[SevenNet-0 (machine-learned potential)] ordered In0.8Ga0.2P0.8Sb0.2 (space group Imm2): formation energy from the elements = -0.20 eV/atom